Calculated properties

HfIr$_2$Zn (Fm-3m) was studied in LDA, where its formation energy per atom equals -0.8 eV/atom.